{"compound": "Zn2N", "space_group": "No. 136", "method": "r²SCAN", "electronic DOS in a window of about ±0.2 eV centered on the Fermi energy [states/eV per atom]": 0.420}